Computed values

Crystal	Functional	Remark	Magnetization M [μ_B/atom]
melilite-type Sm2Be2SiO7	HSE06 hybrid DFT	4f moments left out	0.00